Relaxed structures from a DFT study of Pt on Ge's site at the Lomer edge dislocation in Ge (Fd-3m)

They can include metastable forms and reference structures, such as a clean host or a free molecule. Learned potentials proposed many of the starting structures, and made any amorphous part.

The defect in the dipole's cell (Ge559Pt, charge +2), relaxed in r2SCAN:
560
Lattice="19.962 -20.1924 -2.0262 19.9653 20.1924 1.9898 0 0 16.0607" pbc="T T T"
Ge 20.05 -18.036 -0.019
Ge 22.152 -16.594 -0.027
Ge 18.164 -16.549 -0.024
Ge 20.499 -12.269 -0.023
Ge 24.505 -12.27 -0.026
Ge 16.598 -12.204 -0.017
Ge 12.665 -12.078 -0.011
Ge 10.638 -10.764 -0.012
Ge 14.669 -10.756 -0.018
Ge 18.57 -10.787 -0.02
Ge 22.506 -10.816 -0.024
Ge 26.572 -10.846 -0.027
Ge 8.65 -6.78 -0.007
Ge 12.653 -6.77 -0.013
Ge 16.544 -6.581 -0.005
Ge 20.406 -6.477 -0.016
Ge 24.44 -6.449 -0.024
Ge 28.573 -6.32 -0.035
Ge 32.661 -6.306 -0.032
Ge 10.646 -5.481 -0.013
Ge 6.779 -5.27 -0.01
Ge 14.518 -5.261 -0.013
Ge 18.383 -5.018 -0.003
Ge 22.35 -5.025 -0.017
Ge 26.425 -4.971 -0.033
Ge 34.815 -4.951 -0.031
Ge 30.614 -4.776 -0.03
Ge 9.403 -1.317 -0.015
Ge 11.895 -1.316 -0.012
Ge 5.645 -0.825 -0.005
Ge 15.652 -0.811 -0.015
Ge 1.61 -0.744 0
Ge 19.687 -0.729 -0.017
Ge 23.732 -0.709 0.019
Ge 37.491 -0.686 -0.032
Ge 27.833 -0.556 -0.018
Ge 33.384 -0.547 -0.029
Ge 21.573 0.757 0.058
Ge 19.679 -19.443 1.985
Ge 22.34 -15.159 1.983
Ge 18.361 -15.131 1.986
Ge 20.398 -13.698 1.983
Ge 24.428 -13.737 1.981
Ge 16.519 -13.576 1.989
Ge 10.648 -9.427 1.998
Ge 14.676 -9.414 1.991
Ge 18.574 -9.392 1.989
Ge 22.509 -9.363 1.983
Ge 26.576 -9.342 1.981
Ge 30.61 -9.336 1.977
Ge 8.622 -8.112 1.998
Ge 12.66 -8.103 1.992
Ge 16.603 -7.97 1.991
Ge 20.5 -7.91 1.989
Ge 24.51 -7.914 1.984
Ge 28.591 -7.83 1.979
Ge 10.652 -4.179 1.996
Ge 6.878 -3.909 2
Ge 14.432 -3.9 1.995
Ge 18.2 -3.584 2.019
Ge 22.197 -3.581 1.988
Ge 26.316 -3.526 1.971
Ge 34.948 -3.488 1.978
Ge 30.617 -3.241 1.976
Ge 8.877 -2.604 1.992
Ge 12.424 -2.604 1.997
Ge 5.195 -2.22 2.001
Ge 16.101 -2.203 1.995
Ge 20.108 -2.099 2.004
Ge 24.153 -2.14 2.009
Ge 37.142 -2.104 1.973
Ge 28.264 -1.978 1.983
Ge 32.976 -1.965 1.977
Ge 8.277 1.97 1.999
Ge 12.998 1.976 1.992
Ge 4.111 2.11 2.002
Ge 17.153 2.141 1.992
Ge 25.151 2.19 2.014
Ge 36.058 2.226 1.975
Ge 28.829 2.604 1.986
Ge 32.378 2.611 1.983
Ge 10.638 3.243 1.996
Ge 6.305 3.494 1.998
Ge 14.959 3.508 1.991
Ge 19.058 3.639 1.987
Ge 23.05 3.574 2.037
Ge 26.814 3.893 1.993
Ge 34.377 3.915 1.975
Ge 30.599 4.181 1.983
Ge 8.62 7.829 1.998
Ge 12.664 7.831 1.994
Ge 16.735 7.933 1.99
Ge 20.751 7.919 1.993
Ge 24.65 7.977 1.99
Ge 28.592 8.104 1.986
Ge 10.644 9.338 1.996
Ge 14.672 9.355 1.992
Ge 18.743 9.373 1.992
Ge 22.679 9.398 1.989
Ge 26.578 9.419 1.984
Ge 24.735 13.581 1.987
Ge 16.825 13.745 1.995
Ge 20.855 13.704 1.993
Ge 22.893 15.136 1.989
Ge 18.913 15.165 1.993
Ge 21.1 2.14 2.131
Ge 20.05 -18.035 3.996
Ge 22.152 -16.593 3.988
Ge 18.163 -16.549 3.991
Ge 20.499 -12.27 3.992
Ge 24.505 -12.27 3.989
Ge 16.598 -12.205 3.998
Ge 12.665 -12.078 4.004
Ge 14.668 -10.757 3.997
Ge 18.57 -10.788 3.995
Ge 22.506 -10.816 3.99
Ge 26.573 -10.845 3.989
Ge 8.648 -6.781 4.008
Ge 12.649 -6.772 4.001
Ge 16.533 -6.596 3.997
Ge 20.408 -6.479 3.994
Ge 24.44 -6.446 3.991
Ge 28.572 -6.318 3.988
Ge 32.659 -6.304 3.986
Ge 10.644 -5.482 4.002
Ge 6.778 -5.27 4.006
Ge 14.515 -5.265 3.999
Ge 18.37 -5.042 3.996
Ge 22.349 -5.023 3.994
Ge 26.427 -4.968 3.991
Ge 34.815 -4.951 3.985
Ge 30.614 -4.773 3.988
Ge 9.402 -1.317 4
Ge 11.894 -1.315 4.004
Ge 5.644 -0.824 4.011
Ge 15.644 -0.808 3.998
Ge 23.711 -0.759 3.998
Ge 1.61 -0.744 4.015
Ge 37.492 -0.686 3.983
Ge 19.731 -0.599 4.003
Ge 27.854 -0.569 3.992
Ge 33.385 -0.547 3.986
Ge 7.869 0.552 4.006
Ge 13.412 0.565 4.001
Ge 3.762 0.692 4.008
Ge 17.504 0.731 3.998
Pt 21.714 0.703 3.991
Ge 25.601 0.752 3.994
Ge 35.61 0.829 3.98
Ge 29.368 1.309 3.988
Ge 31.856 1.325 3.991
Ge 10.639 4.779 4.004
Ge 6.438 4.958 4.006
Ge 14.836 4.968 4.001
Ge 18.876 5.061 3.995
Ge 22.89 5.057 3.997
Ge 26.737 5.265 3.993
Ge 34.476 5.274 3.986
Ge 30.609 5.485 3.99
Ge 8.592 6.311 4.006
Ge 12.686 6.316 4.003
Ge 16.799 6.477 4
Ge 20.843 6.486 3.997
Ge 24.725 6.608 3.996
Ge 28.601 6.772 3.991
Ge 32.604 6.783 3.984
Ge 18.745 10.825 4.001
Ge 22.682 10.794 3.997
Ge 26.584 10.759 3.995
Ge 14.677 10.855 4.002
Ge 24.655 12.209 3.993
Ge 16.747 12.278 4.002
Ge 20.754 12.276 3.999
Ge 12.668 12.371 4.004
Ge 19.101 16.599 4.003
Ge 23.09 16.554 4
Ge 21.204 18.041 3.995
Ge 21.093 2.129 5.856
Ge 19.678 -19.442 6.001
Ge 22.34 -15.159 5.998
Ge 18.361 -15.131 6.002
Ge 20.397 -13.698 5.998
Ge 24.427 -13.737 5.996
Ge 16.518 -13.576 6.005
Ge 10.648 -9.428 6.014
Ge 14.676 -9.415 6.007
Ge 18.573 -9.392 6.002
Ge 22.509 -9.363 5.998
Ge 26.576 -9.342 5.997
Ge 30.61 -9.336 5.996
Ge 8.623 -8.112 6.014
Ge 12.659 -8.104 6.007
Ge 16.603 -7.97 6.003
Ge 20.499 -7.91 6
Ge 24.51 -7.914 5.998
Ge 28.591 -7.829 5.998
Ge 10.65 -4.181 6.011
Ge 6.878 -3.91 6.016
Ge 14.43 -3.902 6.006
Ge 18.195 -3.588 5.973
Ge 22.195 -3.583 6
Ge 26.315 -3.527 6.012
Ge 34.948 -3.487 5.994
Ge 30.616 -3.24 5.999
Ge 8.877 -2.604 6.008
Ge 12.422 -2.605 6.012
Ge 5.196 -2.221 6.016
Ge 16.098 -2.204 6.002
Ge 20.104 -2.105 5.992
Ge 24.153 -2.143 5.984
Ge 37.143 -2.104 5.989
Ge 28.264 -1.979 5.999
Ge 32.976 -1.965 5.992
Ge 8.277 1.97 6.014
Ge 12.998 1.976 6.01
Ge 4.111 2.11 6.018
Ge 17.148 2.139 6.003
Ge 25.148 2.189 5.975
Ge 36.058 2.225 5.99
Ge 28.826 2.604 5.991
Ge 32.377 2.611 6.001
Ge 10.638 3.244 6.013
Ge 6.305 3.495 6.013
Ge 14.957 3.509 6.012
Ge 19.053 3.636 6.002
Ge 23.042 3.569 5.955
Ge 26.811 3.892 5.992
Ge 34.376 3.915 5.992
Ge 30.597 4.181 5.995
Ge 8.621 7.829 6.014
Ge 12.664 7.832 6.012
Ge 16.735 7.933 6.01
Ge 20.751 7.918 6.001
Ge 24.65 7.977 6.002
Ge 28.591 8.104 6
Ge 10.644 9.339 6.013
Ge 14.672 9.355 6.012
Ge 18.743 9.373 6.008
Ge 22.679 9.398 6.003
Ge 26.578 9.419 6.002
Ge 30.603 9.428 5.994
Ge 24.734 13.581 6.003
Ge 16.825 13.745 6.011
Ge 20.855 13.704 6.009
Ge 22.892 15.136 6.004
Ge 18.913 15.165 6.008
Ge 21.571 0.75 7.934
Ge 20.049 -18.035 8.011
Ge 22.152 -16.593 8.004
Ge 18.163 -16.548 8.007
Ge 20.498 -12.269 8.007
Ge 24.505 -12.27 8.005
Ge 16.598 -12.204 8.014
Ge 12.663 -12.08 8.019
Ge 14.666 -10.757 8.011
Ge 18.569 -10.787 8.009
Ge 22.505 -10.816 8.005
Ge 26.572 -10.845 8.005
Ge 8.648 -6.784 8.025
Ge 12.651 -6.772 8.016
Ge 16.54 -6.584 8
Ge 20.404 -6.478 8.004
Ge 24.439 -6.449 8.007
Ge 28.572 -6.319 8.012
Ge 32.66 -6.303 8.003
Ge 10.644 -5.483 8.019
Ge 6.779 -5.271 8.021
Ge 14.516 -5.262 8.014
Ge 18.38 -5.02 7.994
Ge 22.349 -5.026 8.007
Ge 26.425 -4.972 8.016
Ge 34.815 -4.951 8
Ge 30.614 -4.775 8.005
Ge 9.402 -1.316 8.015
Ge 11.894 -1.315 8.019
Ge 5.644 -0.824 8.026
Ge 15.65 -0.812 8.012
Ge 1.609 -0.744 8.031
Ge 19.684 -0.734 8.011
Ge 23.732 -0.712 7.973
Ge 37.491 -0.685 7.998
Ge 27.832 -0.556 8.001
Ge 33.383 -0.547 8.001
Ge 7.868 0.552 8.021
Ge 13.419 0.559 8.015
Ge 3.762 0.692 8.023
Ge 17.522 0.71 8.002
Ge 25.598 0.817 7.999
Ge 35.607 0.83 7.995
Ge 29.356 1.319 8.002
Ge 31.848 1.322 8.006
Ge 10.64 4.779 8.021
Ge 6.438 4.958 8.022
Ge 14.837 4.966 8.019
Ge 22.858 5.015 7.988
Ge 18.889 5.051 8.016
Ge 26.73 5.256 7.999
Ge 34.474 5.275 8.002
Ge 30.604 5.483 8.003
Ge 8.592 6.311 8.022
Ge 12.686 6.316 8.021
Ge 16.803 6.468 8.018
Ge 20.842 6.486 8.007
Ge 24.704 6.577 7.988
Ge 28.594 6.768 8.003
Ge 32.6 6.782 7.998
Ge 18.746 10.825 8.016
Ge 22.682 10.793 8.011
Ge 26.584 10.759 8.011
Ge 14.677 10.856 8.02
Ge 24.655 12.209 8.008
Ge 16.747 12.278 8.018
Ge 20.754 12.276 8.015
Ge 12.668 12.372 8.021
Ge 19.102 16.6 8.018
Ge 23.09 16.554 8.015
Ge 21.204 18.041 8.01
Ge 19.678 -19.442 10.016
Ge 22.34 -15.158 10.013
Ge 18.361 -15.131 10.017
Ge 20.397 -13.697 10.013
Ge 24.428 -13.738 10.011
Ge 16.518 -13.575 10.02
Ge 10.646 -9.431 10.028
Ge 14.678 -9.409 10.017
Ge 18.572 -9.389 10.017
Ge 22.506 -9.362 10.013
Ge 26.575 -9.342 10.014
Ge 30.61 -9.336 10.014
Ge 8.617 -8.121 10.028
Ge 12.658 -8.103 10.022
Ge 16.607 -7.96 10.012
Ge 20.498 -7.907 10.014
Ge 24.508 -7.915 10.014
Ge 28.59 -7.83 10.016
Ge 10.65 -4.179 10.026
Ge 6.877 -3.91 10.03
Ge 14.428 -3.901 10.023
Ge 18.178 -3.624 10.014
Ge 22.162 -3.595 10.014
Ge 26.274 -3.493 10.01
Ge 34.945 -3.487 10.009
Ge 30.606 -3.237 10.01
Ge 8.876 -2.603 10.023
Ge 12.421 -2.605 10.027
Ge 5.195 -2.22 10.031
Ge 16.101 -2.21 10.019
Ge 20.061 -2.144 10.021
Ge 24.072 -2.103 10.008
Ge 37.14 -2.103 10.004
Ge 28.241 -1.965 10.012
Ge 32.971 -1.963 10.007
Ge 8.279 1.969 10.029
Ge 13.011 1.971 10.024
Ge 4.111 2.11 10.033
Ge 17.176 2.115 10.017
Ge 21.192 2.155 9.989
Ge 25.15 2.21 10.011
Ge 36.057 2.226 10.005
Ge 28.829 2.609 10.01
Ge 32.376 2.608 10.014
Ge 10.644 3.242 10.028
Ge 6.306 3.494 10.028
Ge 14.978 3.499 10.024
Ge 19.088 3.607 10.013
Ge 23.074 3.629 10.014
Ge 26.82 3.903 10.012
Ge 34.374 3.914 10.007
Ge 30.601 4.183 10.012
Ge 8.621 7.829 10.03
Ge 12.665 7.831 10.029
Ge 16.738 7.927 10.026
Ge 20.752 7.915 10.018
Ge 24.639 7.955 10.006
Ge 28.588 8.099 10.013
Ge 10.644 9.339 10.031
Ge 14.673 9.353 10.028
Ge 18.743 9.37 10.022
Ge 22.68 9.394 10.016
Ge 26.569 9.405 10.009
Ge 30.6 9.425 10.007
Ge 24.735 13.579 10.018
Ge 16.825 13.745 10.026
Ge 20.856 13.703 10.025
Ge 22.893 15.136 10.02
Ge 18.914 15.165 10.024
Ge 20.05 -18.035 12.026
Ge 22.153 -16.594 12.019
Ge 18.163 -16.549 12.022
Ge 20.497 -12.268 12.023
Ge 24.504 -12.27 12.02
Ge 16.598 -12.202 12.029
Ge 12.667 -12.074 12.036
Ge 18.569 -10.784 12.025
Ge 22.504 -10.815 12.021
Ge 26.572 -10.847 12.019
Ge 14.672 -10.748 12.028
Ge 8.647 -6.784 12.035
Ge 12.65 -6.771 12.031
Ge 16.532 -6.597 12.027
Ge 20.403 -6.482 12.024
Ge 24.434 -6.448 12.022
Ge 28.559 -6.306 12.019
Ge 32.656 -6.302 12.015
Ge 10.642 -5.483 12.031
Ge 6.778 -5.271 12.035
Ge 14.515 -5.263 12.03
Ge 18.368 -5.043 12.026
Ge 22.345 -5.026 12.025
Ge 34.813 -4.95 12.015
Ge 26.403 -4.949 12.022
Ge 30.607 -4.771 12.018
Ge 9.403 -1.316 12.031
Ge 11.895 -1.315 12.034
Ge 5.644 -0.824 12.041
Ge 15.652 -0.817 12.029
Ge 1.609 -0.744 12.046
Ge 19.683 -0.738 12.027
Ge 23.726 -0.695 12.026
Ge 37.49 -0.685 12.013
Ge 27.828 -0.553 12.022
Ge 33.382 -0.547 12.016
Ge 7.869 0.552 12.036
Ge 13.423 0.557 12.031
Ge 3.762 0.691 12.038
Ge 17.526 0.703 12.028
Ge 21.568 0.747 12.026
Ge 25.599 0.824 12.025
Ge 35.607 0.83 12.01
Ge 29.355 1.32 12.019
Ge 31.848 1.321 12.021
Ge 10.644 4.777 12.035
Ge 6.439 4.957 12.037
Ge 14.848 4.958 12.031
Ge 18.909 5.034 12.026
Ge 22.88 5.049 12.028
Ge 26.734 5.262 12.023
Ge 34.475 5.275 12.017
Ge 30.608 5.485 12.022
Ge 8.594 6.309 12.037
Ge 12.693 6.31 12.034
Ge 16.817 6.457 12.03
Ge 20.848 6.491 12.028
Ge 24.719 6.599 12.026
Ge 28.599 6.771 12.021
Ge 32.603 6.785 12.016
Ge 26.575 10.743 12.025
Ge 18.747 10.822 12.031
Ge 22.684 10.788 12.027
Ge 14.677 10.856 12.033
Ge 24.656 12.206 12.023
Ge 16.747 12.277 12.032
Ge 20.756 12.273 12.029
Ge 12.668 12.372 12.035
Ge 19.1 16.6 12.033
Ge 23.089 16.554 12.03
Ge 21.203 18.041 12.025
Ge 19.679 -19.443 14.031
Ge 22.339 -15.159 14.028
Ge 18.36 -15.131 14.032
Ge 20.397 -13.698 14.028
Ge 24.427 -13.738 14.026
Ge 16.518 -13.574 14.034
Ge 10.65 -9.427 14.044
Ge 14.681 -9.407 14.041
Ge 18.573 -9.389 14.035
Ge 22.507 -9.362 14.03
Ge 26.575 -9.342 14.026
Ge 30.611 -9.338 14.02
Ge 8.623 -8.111 14.043
Ge 12.661 -8.101 14.038
Ge 16.609 -7.959 14.042
Ge 20.499 -7.907 14.035
Ge 24.509 -7.915 14.029
Ge 28.591 -7.831 14.021
Ge 10.648 -4.181 14.04
Ge 6.877 -3.91 14.045
Ge 14.429 -3.901 14.039
Ge 18.18 -3.623 14.037
Ge 22.163 -3.594 14.035
Ge 26.274 -3.493 14.033
Ge 34.945 -3.487 14.024
Ge 30.606 -3.237 14.025
Ge 8.876 -2.604 14.038
Ge 12.421 -2.607 14.041
Ge 5.195 -2.221 14.046
Ge 16.101 -2.21 14.039
Ge 20.062 -2.143 14.035
Ge 24.072 -2.101 14.045
Ge 37.141 -2.104 14.019
Ge 28.241 -1.965 14.031
Ge 32.971 -1.963 14.023
Ge 8.28 1.969 14.044
Ge 13.011 1.972 14.039
Ge 4.112 2.11 14.048
Ge 17.177 2.116 14.038
Ge 25.15 2.21 14.04
Ge 36.057 2.226 14.02
Ge 28.829 2.608 14.028
Ge 32.376 2.608 14.03
Ge 10.645 3.242 14.042
Ge 6.306 3.494 14.043
Ge 14.979 3.5 14.04
Ge 19.09 3.608 14.041
Ge 23.076 3.631 14.043
Ge 26.821 3.903 14.033
Ge 34.375 3.914 14.022
Ge 30.601 4.183 14.028
Ge 8.621 7.828 14.044
Ge 12.667 7.828 14.04
Ge 16.739 7.927 14.034
Ge 20.753 7.916 14.037
Ge 24.641 7.956 14.046
Ge 28.59 8.1 14.033
Ge 10.647 9.334 14.042
Ge 14.675 9.351 14.037
Ge 18.744 9.37 14.039
Ge 22.681 9.395 14.037
Ge 26.571 9.407 14.038
Ge 30.602 9.428 14.025
Ge 24.734 13.579 14.032
Ge 16.824 13.745 14.04
Ge 20.855 13.703 14.038
Ge 22.893 15.136 14.034
Ge 18.913 15.165 14.038
Ge 21.194 2.158 14.061
Ge 13.419 0.558 16.048
Ge 35.608 0.829 16.025
Ge 29.357 1.318 16.036
Ge 31.849 1.322 16.037
Ge 10.64 4.778 16.049
Ge 14.839 4.965 16.044
Ge 18.889 5.054 16.035
Ge 26.731 5.256 16.046
Ge 34.474 5.276 16.03
Ge 30.605 5.484 16.037
Ge 12.687 6.313 16.047
Ge 16.804 6.468 16.042
Ge 20.844 6.488 16.048
Ge 28.595 6.769 16.04
Ge 32.601 6.784 16.029
Ge 18.746 10.825 16.046
Ge 22.683 10.793 16.043
Ge 26.585 10.76 16.04
Ge 14.678 10.854 16.045
Ge 24.655 12.209 16.038
Ge 16.747 12.278 16.047
Ge 20.754 12.276 16.044
Ge 12.669 12.37 16.047
Ge 19.1 16.6 16.048
Ge 23.089 16.553 16.045
Ge 21.203 18.041 16.04
Ge 7.869 0.552 16.051
Ge 3.762 0.691 16.053
Ge 17.523 0.711 16.053
Ge 25.599 0.818 16.05
Ge 6.437 4.957 16.052
Ge 22.861 5.019 16.068
Ge 8.592 6.309 16.051
Ge 24.707 6.579 16.062
